Simulation summary

Calculations on tetragonal ZrPbO4 [I-4m2] with r2SCAN (remark: doubtful: the cell and its end members may not have kept one structure) yield an energy of mixing from PbO2 and ZrO2 in the I41/amd structure of 23.48 meV/atom.
With r2SCAN, we obtain for orthorhombic ZrPb3O8 [C222] (remark: doubtful: the cell and its end members may not have kept one structure) an energy of mixing from PbO2 and ZrO2 in the I41/amd structure of 16.42 meV/atom.